| compound | symmetry | functional | E_form [eV/atom] |
|---|---|---|---|
| potassium lanthanum sulfide | R-3m | r2SCAN+rVV10 | -2.2 |
| layered perovskite Rb₂La₂Ti₃O₁₀ | - | r2SCAN+U+rVV10 | -3.3 |
| Zn₆Ti₁₃O₃₂ | P2/m | hybrid DFT (HSE06) | -2.7 |
| NaLi2NbSi4O12 | C2 | DFT (r2SCAN) | -2.9 |
| zinc metal | P6₃/mmc | DFT (r2SCAN) | 0.0 |
| VSiO(PO₄)₂ | P-1 | r2SCAN+U | -2.6 |
| Tl4Sn5S12 | P-1 | r2SCAN+rVV10 | -0.5 |
| Sc₅GeTa₁₈S₃₆ | P312 | r2SCAN+rVV10 | -1.5 |